{"formula": "H-passivated AlN(0001̄)", "case": "neutral B atom on Al's site, 3/4 ML H, 1.00 nm² supercell", "xc": "r²SCAN+rVV10", "Bader charge of the B atom (in the second atomic layer) [e]": 2.23, "Bader charge of the B atom (in the fourth atomic layer) [e]": 2.18, "Bader charge of the B atom (in the sixth atomic layer) [e]": 2.18}